DFT results

HSE06 on r2SCAN geometries gives ordered Ga-for-Al substitution (1 per 8 Al sites) in aluminium nitride (AlN) (space group P63mc) (hexagonal wurtzite, P3m1-symmetric Al7GaN8 cell with no net charge, shear deformation in the (10-10)[-12-10] system, otherwise stress-free) (remark: on a coarse k-mesh that may miss the band edges) an E_LUMO − E_HOMO at the r²SCAN σ_max (0 in case of carrier doping by the impurity) of 4.25 eV.